When Zr$_8$C$_4$N [R-3m] is calculated with PET-MAD-S 1.6 (machine-learned potential), the bulk modulus B$_0$ is 133 GPa.